DFT results

According to HSE06, MnFeBe4 [P-3m1, #164] has a calculated band gap of 0.00 eV. According to HSE06, CsCu2AuTe2 [C2/m, #12] has a calculated band gap of 0.98 eV. According to r2SCAN+D4, PH4Cl [P63mc, #186] has an energy above competing phases of 44 meV/atom. At the PBEsol level, RaTe2 [C2/c, #15] shows a net moment of 0.00 μB/atom.